DFT results

Task: estimate the r2SCAN ΔSCF on r2SCAN+rVV10 geometries result for a C atom (bonded to 3 H and C; one of 6 alike) of intact adsorbed W(NtBu)2(NMe2)2 on hydroxylated monoclinic HfO$_2$(-111) surface (2.3 terminal OH/nm², 2.3 bridging OH/nm²) (coverage 0.57 × 10¹⁴ cm⁻²) (remark: not checked against measurements; at best metastable, as a reacted form is lower).
Answer: core-level C 1s binding-energy shift (relative to C bonded to 3 H and C in gaseous W(NtBu)2(NMe2)2) 0.11 eV, initial-state part of the C 1s shift (relative to C bonded to 3 H and C in gaseous W(NtBu)2(NMe2)2) 0.76 eV and final-state (screening) part of the C 1s shift (relative to C bonded to 3 H and C in gaseous W(NtBu)2(NMe2)2) -0.65 eV

Task: estimate the PBEsol ΔSCF on r2SCAN+rVV10 geometries result for a C atom (in a molecule with no bond to the surface; bonded to 3 H and C; one of 8 alike) of intact adsorbed Hf(NEt2)4 on α-cristobalite SiO$_2$(101) slab terminated by 2.4 Me3SiO and 2.4 OH groups per nm² of surface (coverage 0.61 × 10¹⁴ cm⁻²) (remark: not checked against measurements; one of several forms of this termination).
Answer: core-level C 1s binding-energy shift (relative to C bonded to 3 H and C in gaseous Hf(NEt2)4) -0.63 eV

Task: estimate the RPBE ΔSCF on r2SCAN+rVV10 geometries result for a C atom (bonded to 3 H and N; one of 6 alike) of intact adsorbed SiH(NMe2)3 on clean Co(0001) (coverage 1.19 × 10¹⁴ cm⁻²) (remark: not checked against measurements; at best metastable, as a reacted form is lower; the hole is probably overscreened in this small cell).
Answer: ΔBE(C 1s) vs. C bonded to 3 H and N in SiH(NMe2)3(g) (adsorbate-free surface work function added) -0.28 eV

Q: What does r2SCAN ΔSCF on r2SCAN+rVV10 geometries give for a C atom (in C4H12N2Zr; bonded to 3 H and N; one of 4 alike) of the adsorbed product of the step O-H* + O-Zr(NMe2)3* → (O)2Zr(NMe2)2* + HNMe2 (earlier: Zr(NMe2)4 binds at O-H and loses NMe2 as HNMe2) on hydroxylated monoclinic ZrO2(-111), with 4.5 bridging OH per nm² (coverage 0.75 per nm²) (remark: not checked against measurements; the product may have lower forms)?
A: The ΔE$_B$ C 1s relative to Zr(NMe2)4 in the gas phase, C with 3 H and N neighbours, averaged over 8 atoms is -0.80 eV, the initial-state part of the C 1s shift (relative to C bonded to 3 H and N in gaseous Zr(NMe2)4, a mean over 8 such atoms) is 0.11 eV and the relaxation (final-state) contribution to the C 1s core-level shift relative to C bonded to 3 H and N in gaseous Zr[N(CH3)2]4, mean over 8 such atoms is -0.91 eV.

Task: estimate the RPBE ΔSCF on r2SCAN+rVV10 geometries result for a C atom (in C6H16NSi; bonded to 3 H and C; one of 4 alike) of reacted SiH3(NiPr2) (split into C6H16NSi (on Cu) and H (on Cu)) on clean Cu(100) (coverage 0.99 × 10¹⁴ cm⁻²) (remark: not checked against measurements; other products may be lower; the hole is probably overscreened in this small cell; a charge-transfer final state, so the main line may lie higher).
Answer: E$_B$(C 1s) + Φ(adsorbate-free surface) − E$_B$(C 1s, C bonded to 3 H and C in SiH$_3$(NiPr$_2$) gas) -0.79 eV

Task: estimate the PBEsol ΔSCF on r2SCAN+rVV10 geometries result for a C atom (in a molecule with no bond to the surface; bonded to 3 H and Ga; C-Ga 1.88 Å) of intact adsorbed GaMe3 on bare β-Si3N4(10-10) (coverage 0.76 per nm²) (remark: not checked against measurements; partly dissociated, with a bond stretched by over 18%; at best metastable, as a reacted form is lower; less sure, as electrons probably drifted into a level that the hole pulls down).
Answer: shift in carbon 1s binding energy from that of carbon bonded to 3 H and Ga in trimethylgallium vapour 0.79 eV

Task: estimate the PBEsol ΔSCF on r2SCAN+rVV10 geometries result for a C atom (bonded to 2 O and C) of intact adsorbed EtCOOH on Ge(100)-p(2×2) (clean, buckled dimers) (coverage 0.78 × 10¹⁴ cm⁻²) (remark: not checked against measurements; less sure, as electrons probably drifted into a level that the hole pulls down).
Answer: C 1s core-level shift relative to C bonded to 2 O and C in gas-phase EtCOOH -1.93 eV

Task: estimate the PBEsol ΔSCF on r2SCAN+rVV10 geometries result for a C atom (in C2H6N; bonded to 3 H and N; one of 2 alike) of reacted Ti(NMe2)4 (split into C6H18N3Ti (on O and Zn) and C2H6N (on Ga)) on clean a-InGaZnO$_4$ slab (coverage 0.86 × 10¹⁴ cm⁻²) (remark: not checked against measurements; one small patch, and a learned potential made the glass; other products may be lower).
Answer: C 1s core-level shift referenced to C with 3 H neighbours and one N neighbour in Ti(NMe2)4 vapour, averaged over 8 such atoms 0.14 eV

Q: What does PBEsol ΔSCF on r2SCAN+rVV10 geometries give for a C atom (in CHO2; bonded to H and 2 O) of reacted HCOOH (split into CHO2 (on Ti) and H (on O)) on bare rutile TiO2(110) (coverage 0.87 per nm²) (remark: not checked against measurements; other products may be lower; less sure, as electrons probably drifted into a level that the hole pulls down)?
A: The shift in carbon 1s binding energy from that of carbon bonded to H and 2 O in HCOOH vapour is -1.35 eV.

Task: estimate the RPBE ΔSCF on r2SCAN+rVV10 geometries result for a C atom (bonded to O and Ru, and to 3 W of the surface; one of 2 alike) of intact adsorbed tricarbonyl(1,3-cyclohexadiene)ruthenium on clean W(110) (coverage 0.88 × 10¹⁴ cm⁻²) (remark: not checked against measurements; partly dissociated, with a bond stretched by over 18%).
Answer: core-level C 1s binding-energy shift (relative to C bonded to O and Ru in gaseous Ru(chd)(CO)3, after adding the adsorbate-free surface's work function) -3.36 eV

Task: estimate the PBEsol ΔSCF on r2SCAN geometries result for a P-for-C substitution next to a vacant Si site in 4H-SiC (4H polytype, charge -3, on the Si site with 4 C at 1.88 to 1.89 Å and the C site with 4 Si at 1.89 Å, atom: C with 3 Si at 1.78 Å, 2.1 Å from the defect) (remark: such values missed their lab check).
Answer: ΔE$_B$(C 1s) relative to the same site in the perfect lattice -2.79 eV and C 1s core-level shift with respect to the site-averaged pristine bulk value -2.81 eV

Q: What does r2SCAN ΔSCF on r2SCAN+rVV10 geometries give for a C atom (in C2H5O; bonded to 3 H and C) of reacted Si(OEt)4 (split into C6H15FO3Si (with F from the slab, with no bond to the surface) and C2H5O (on Si)) on dimerized Si(100) (2×1) with a monolayer of F, one on each dimer atom (coverage 0.85 × 10¹⁴ cm⁻²) (remark: not checked against measurements; other products may be lower)?
A: The C 1s binding energy shift vs. C bonded to 3 H and C in gas-phase TEOS is -0.35 eV, the initial-state part of the C 1s shift (relative to C bonded to 3 H and C in gaseous Si(OEt)4) is 1.03 eV and the final-state (screening) part of the C 1s shift (relative to C bonded to 3 H and C in gaseous Si(OEt)4) is -1.38 eV.

Q: What does r2SCAN ΔSCF on r2SCAN+rVV10 geometries give for a C atom (bonded to 2 H, N and C) of intact adsorbed EtNH2 on amorphous Al$_2$O$_3$ with 7.2 OH groups/nm² (coverage 0.90 × 10¹⁴ cm⁻²) (remark: not checked against measurements; one small patch, and a learned potential made the glass; the surface is metastable, as it has a lower form)?
A: The core-level C 1s binding-energy shift (relative to C bonded to 2 H, N and C in gaseous EtNH2) is 0.20 eV, the initial-state part of the C 1s shift (relative to C bonded to 2 H, N and C in gaseous EtNH2) is 1.22 eV and the final-state (screening) part of the C 1s shift (relative to C bonded to 2 H, N and C in gaseous EtNH2) is -1.02 eV.

Task: estimate the RPBE ΔSCF on r2SCAN+rVV10 geometries result for a C atom (bonded to H and 2 C, and to Rh of the surface; one of 3 alike) of intact adsorbed Pt(MeCp)Me3 on clean Rh(111) (coverage 1.01 × 10¹⁴ cm⁻²) (remark: not checked against measurements; partly dissociated, with a bond stretched by over 18%).
Answer: core-level C 1s binding-energy shift (relative to C bonded to H, 2 C and Pt in gaseous Pt(MeCp)Me3, a mean over 3 such atoms, after adding the adsorbate-free surface's work function) -1.35 eV

Task: estimate the RPBE ΔSCF on r2SCAN+rVV10 geometries result for a C atom (bonded to 3 H and N; C-N 1.47 Å; one of 5 alike) of intact adsorbed Al(NMe2)3 on clean Ir(111) (coverage 0.98 × 10¹⁴ cm⁻²) (remark: not checked against measurements).
Answer: core-level C 1s binding-energy shift (relative to C bonded to 3 H and N in gaseous Al(NMe2)3, after adding the adsorbate-free surface's work function) -0.66 eV

Q: What does PBEsol ΔSCF on r2SCAN+rVV10 geometries give for a C atom (bonded to 3 H and C; one of 8 alike) of intact adsorbed Hf(NEt2)4 on clean Mo(110) (coverage 0.65 × 10¹⁴ cm⁻²) (remark: not checked against measurements)?
A: The core-level C 1s binding-energy shift (relative to C bonded to 3 H and C in gaseous Hf(NEt2)4, after adding the adsorbate-free surface's work function) is -0.33 eV.

Task: estimate the HSE06 ΔSCF result for a C atom (bonded to 3 Si at 1.88 to 1.90 Å and 1 P at 1.89 Å; bonded to the added P; 1.4 Å into the 4H-SiC from the interface at the Si face (0001) of 4H-SiC) at a Si dangling bond (backed by three C) with P in place of the Si (charge 0; 0.6 Å into the 4H-SiC from the interface at the Si face (0001) of 4H-SiC) in a stack of 4H-SiC with SiO$_2$ films on its polar faces (remark: atoms' shifts narrowly missed their lab check; one small model of the interface).
Answer: C 1s chemical shift relative to the same atom in the absence of the defect 0.37 eV